amorphous 3:1:2 indium-gallium-zinc oxide, O atom (bonded to 1 Ga and 3 Zn; 2.74 Å from the defect) at interstitial H (charge -1; as a hydroxyl; nearest metals Zn at 2.3 Å, Ga at 2.4 Å, Zn at 2.7 Å, In at 2.8 Å and Ga at 2.8 Å) | HSE06 on r²SCAN geometries (remark: such values missed their lab check; a learned potential made the glass; it may ionize in a larger cell; metals trap two of the electrons, and in HSE06 such forms are almost never as stable as charge +1; includes a lasting rearrangement of the glass) | oxygen-17 quadrupolar coupling C_Q -2.24 MHz
t-ZrO$_2$ (110) slab in vacuum (P42/nmc, 6 cation layers), reference cell for hkl: 3.6 × 3.6 × 5.2 Å, adsorbate loading per face: 1 H$_2$O per 26 Å² | r²SCAN+rVV10 (remark: not checked against measurements; it may have no barrier to the lower form; sensitive to the arrangement of H; only metastable) | average bond length of 2-fold coordinated O at the surface with the lower vacuum level 2.04 Å | average Bader charge Q$_B$ of oxygen with 2 neighbouring cations at the face where the vacuum level is lower -1.26 e | average bond length of 3-fold coordinated O at the surface with the lower vacuum level 2.16 Å | average Bader charge Q$_B$ of oxygen with 3 neighbouring cations at the face where the vacuum level is lower -1.36 e | average cation–OH bond length for OH coordinated to 2 cations on the lower-vacuum-level face 2.19 Å | mean Bader charge on OH coordinated to 2 cations on the lower-vacuum-level side -0.68 e
amorphous phase of Hf$_2$Si$_2$O$_5$N$_2$, reaction Si-O + H2O → Si-OH + H-O of one molecule with one Si-O bond, at one 1.59 Å bond picked as typical, with the attacked Si bonded to 3 O and 1 N, and the leaving O to 2 Si at an angle of 171° to the bond, before the molecule comes | r²SCAN+rVV10 (remark: a learned potential made the glass) | Bader charge on the attacked Si atom 3.22 e | Bader charge of the leaving oxygen -1.65 e
β-Si3N4(0001) with 6.0 F and 6.0 NH per nm², surface N atom (bonded to 3 Si; 2.7 Å below the surface's top heavy atom; one of 12 alike) | PBEsol ΔSCF on r²SCAN+rVV10 geometries (remark: its lab check passed, but had no case like this) | N 1s CEBE (vs. vacuum, calibrated to one measured line) 402.83 eV
oxygen vacancy, low-density amorphous InGaZnO$_4$, 4.75 g/cc, N = 168 atoms, sample 2 | HSE06 + transition-state theory with r²SCAN prefactors (remark: a learned potential made the glass; not checked against measurements; the highest saddle's energy is only estimated) | defect diffusivity at 100 °C in charge state +2, as log10(D in cm²/s) -24.6 | defect diffusivity at 200 °C in charge state +2, as log10(D in cm²/s) -19.5 | defect diffusivity at 300 °C in charge state +2, as log10(D in cm²/s) -16.3 | defect diffusivity at 400 °C in charge state +2, as log10(D in cm²/s) -14.0
($\bar{1}$11)-oriented monoclinic HfO$_2$ after surface hydroxylation (2.3 × 10¹⁴ terminal and 2.3 × 10¹⁴ bridging OH groups/cm²), surface Hf atom (bonded to 6 O, and to O of the adsorbate; 1.8 Å below the adsorbate-free surface's top heavy atom) beside intact adsorbed MoO2Cl2, surface concentration Γ = 0.76 nm⁻² | r²SCAN ΔSCF on r²SCAN+rVV10 geometries (remark: its lab check passed, but had no case like this; its calibration, in a metal, may not carry over; less sure for a transition metal in a compound) | hafnium 4f7/2 ionisation energy referred to the adsorbate-free surface's vacuum level after calibration against a single measured line 21.41 eV
amorphous 2:3:1 indium-gallium-zinc oxide, O atom (bonded to 3 In and 1 Zn; 3.89 Å from the defect) at interstitial H (charge +1; as a hydroxyl; nearest metals Ga at 2.6 Å, In at 2.6 Å, Ga at 2.7 Å, In at 2.8 Å and In at 3.0 Å) | r²SCAN (remark: such values missed their lab check; a learned potential made the glass) | oxygen-17 quadrupolar coupling C_Q 1.91 MHz | electric-field-gradient (EFG) asymmetry η 0.35
the reaction Ti(NH3)CpCl3* → TiCpCl3* + NH3* on N/Ti-terminated TiN(100) | RPBE//rev-vdW-DF2 (remark: this method puts whole depositions too far uphill) | reaction energy for separately adsorbed reactants and products -0.19 eV
NH$_3$ on α-cristobalite SiO$_2$ (101) with 4.9 Si-H groups per square nanometre, coverage 0.61 × 10¹⁴ cm⁻², molecular state | ωB97M-V//r²SCAN+rVV10 (remark: not checked against measurements) | E$_{ads}$ (negative for stable adsorption) -0.25 eV
atomic H adsorbed on Ge(110), with one H on each top Ge atom, coverage 0.74 per nm² | r²SCAN+rVV10 (remark: at best metastable, as a reacted form is lower in r2SCAN+rVV10; a bond of the surface opens) | adsorption-induced deformation energy of the surface 2.19 eV | interaction energy of adsorbate and substrate frozen in their adsorbed geometries -3.21 eV | non-local van der Waals contribution to the adsorption energy 0.01 eV | change in vibrational zero-point energy (ZPE) due to adsorption 0.20 eV | top harmonic vibrational wavenumber of the adsorbate 2075 1/cm
the reaction MoBr4(g) + 4/3 NH3(g) → Mo(s) + 2/3 N2(g) + 4 HBr(g) | CCSD(T) with measured sublimation enthalpies | 298 K reaction enthalpy 0.48 eV
Ni_6 on clean α-Al$_2$O$_3$(0001), no chemical reaction with the support | GGA-PBEsol (remark: the same calculation in r2SCAN+rVV10 missed its lab check; the flat form isn't level) | energy of the heaped or upright form less the flat-lying form 0.52 eV
adsorbate-free Si(100) with buckled Si-Si dimers in a p(2×2) arrangement, S atom (bonded to 4 F, and to 2 Si of the surface) of intact adsorbed SF4, surface concentration Γ = 0.85 nm⁻² | HSE06 ΔSCF on r²SCAN+rVV10 geometries (remark: not checked against measurements; at best metastable, as a reacted form is lower; less sure, as electrons probably drifted into a level that the hole pulls down) | S 2p3/2 CLS relative to S coordinated to 4 F in an isolated SF$_4$ molecule -5.29 eV
TaN [P-6m2], Ni migration by the vacancy mechanism, on Ta's site, paired with a vacancy of Ta | r²SCAN | net Bader charge of the Ni atom in the transition state 0.56 e | μ(Ni) at the transition state 0.88 μB | defect relaxation volume in the saddle-point configuration -3.3 Å3 | nearest nickel-nitrogen distance at the transition state 2.16 Å | nearest nickel-tantalum distance at the transition state 2.65 Å
MgAl2Si2 [P-3m1], r2SCAN structure | PBEsol + Boltzmann transport with a constant mean free path (remark: not checked against measurements) | [ρ(B) − ρ(0)]/ρ(0) (orbital, B ⊥ J, mean of three axes, Bλ = 100 T nm) 2.0 % | [ρ(B) − ρ(0)]/ρ(0) (orbital, B ⊥ J, mean of three axes, Bλ = 1000 T nm) 76 % | longitudinal orbital MR (three-axis average, field × mean free path = 100 T nm) 0.56 % | longitudinal orbital MR (three-axis average, field × mean free path = 1000 T nm) 9.6 %
wurtzite zinc(II) oxide [P6$_3$mc, no. 186], mercury dopant on a zinc site, net charge 0 e | r²SCAN (remark: such values missed their lab check, which had only other elements) | initial-state E$_B$(defective) − E$_B$(pristine) for Zn 2p, averaged over 10 atoms 3.3 Å from the defect center -0.01 eV | Zn 2p binding energy shift relative to defect-free bulk in the initial-state approximation (single atom 5.2 Å from the defect centre) 0.06 eV
the reaction Mo(NH)* → MoN* + H* on Mo/N-terminated β-Mo2N(001) | optB88-vdW//rev-vdW-DF2 (remark: this method puts whole depositions too far uphill; the program warned about an electronic state) | reaction energy for separately adsorbed reactants and products -0.19 eV
RuCpEt(CO)2 adsorbed on W(110), with half a layer of O in threefold hollows (2×1), coverage 0.88 × 10¹⁴ cm⁻², molecular state | r²SCAN+rVV10 | net atoms-in-molecules (Bader) charge on the adsorbate -1.23 e | ΔΦ$_{ads}$ -1.02 eV
the gas-phase reaction LaCp2Br → LaCp2 + Br | PBE0-D3(BJ) (remark: not checked against measurements) | BDE_298 457.2 kJ/mol | reaction entropy change at 298 K, 1 bar 107 J/(mol K)
Sr/Ta co-substituted anatase TiO$_2$ with 1 Sr and 2 Ta on the Ti sublattice per 8 f.u., most stable configuration found, fully relaxed cell | LDA (remark: the same calculation in r2SCAN+rVV10 missed its lab check; these methods wrongly put other TiO2 phases below rutile) | relative phase energy E − E(rutile) -116.0 meV per formula unit
the gas-phase dissociative electron attachment e⁻ + Mo(C2H4)(CO)2 → Mo(C2H4)(CO)⁻ + CO | B2GP-PLYP-D3(BJ)//ωB97X-D3(BJ) (remark: not checked against measurements; a ground state's spin is unsure) | thermodynamic threshold energy at 0 K 1.46 eV
the gas-phase dissociative ionization e⁻ + PbBr2 → PbBr + Br⁺ + 2 e⁻ | CCSD(T)//ωB97X-D3(BJ) (remark: not checked against measurements) | thermodynamic threshold energy at 0 K 14.53 eV
gaseous CHClI, name: chloroiodomethyl radical | binary-encounter-Bethe (BEB) theory on Hartree-Fock orbitals with an ωB97M-V threshold (remark: not checked against measurements) | peak total electron-impact ionisation cross-section 10.4 Å² | electron kinetic energy at the ionisation cross-section peak (E$_{peak}$) 63 eV
gas-phase reaction Al(acac)(CH3)2 → Al(CH3)2 + acac, acac: acetylacetonate | r²SCAN+rVV10//PBE0-D3(BJ) (remark: not checked against measurements) | ΔH$_{rxn}$ at 298 K 566.3 kJ/mol
the gas-phase dissociation Si(SiH3)Cl2 → SiCl2 + SiH3 | B2GP-PLYP-D3(BJ)//ωB97X-D3(BJ) (remark: not checked against measurements) | BDE at 0 K 1.58 eV
gas-phase dissociation Si(NMe2)(OH) → Si(OH) + NMe2 | B2GP-PLYP-D3(BJ)//ωB97X-D3(BJ) (remark: not checked against measurements) | BDE at 0 K 4.01 eV
HfO$_2$:Mg (Pca2₁, 3.12% cation-site substitution, 1.56% of O sites vacant for charge balance), (111) film, -1% biaxial strain, Hf$_{31}$MgO$_{63}$ SQS cell, homogeneous polarization switching via the tetragonal phase | LDA (remark: not checked against measurements) | transition-state energy for polarization switching, relative to the initial polar state 62.4 meV per formula unit | energy of the polarization-reversed state with respect to the starting state, for a fixed dopant arrangement 10.5 meV per formula unit | ferroelectric polarization P$_s$ along c, half of the total reversal 2P_s 54.2 μC cm⁻²
Pt adatom on free-standing 1L 1H-TaS$_2$ with one V_Ta point defect, at the first-order saddle point of the penetration path | rev-vdW-DF2 | E$_{def}$ of the sheet 0.57 eV
Ta occupying a single Al vacancy 5.5 Å below the γ-TiAl(110) surface with Al termination, (hkl) based on the 4-atom cell | BEEF-vdW on rescaled rev-vdW-DF2 geometries (remark: the same calculation in rev-vdW-DF2 missed its lab check on pure metals) | formation energy of substitutional Ta on the Al site (referenced to the elemental solids) 1.08 eV
gas-phase reaction S(OMe)2 → S(OMe) + OMe | CCSD(T)//PBE0-D3(BJ) (remark: not checked against measurements) | BDE_298 268.0 kJ/mol
inward diffusion of O at the Al-terminated Al3Ti(110) surface, the most weakly bound atom of an adsorbed layer of 10.0 O atoms/nm² (7 per cell), with the others left on the surface, from its most stable site on the surface to that up to 2.15 Å deep | rev-vdW-DF2 (remark: not checked against measurements; the layer reconstructs the surface, and other reconstructions may be lower; metastable, as a structure with one of the layer's atoms under the surface lies lower) | overall electronic energy barrier (w/o ZPVE) 0.72 eV
elementary step CH$_3$NC(CH$_3$)NCH* + * → CH$_3$NC(CH$_3$)NC* + H* on Ru(0001) | RPBE//rev-vdW-DF2 | E$_a$ from the adsorbed reactant 0.55 eV